First-principles data

Mg1 O8 Ta2 Zr1 (space group P2)
functional: HISS
calculated max. energy gap near EF: 6.336 eV
calculated ε(lowest unoccupied) − ε(highest occupied): 6.336 eV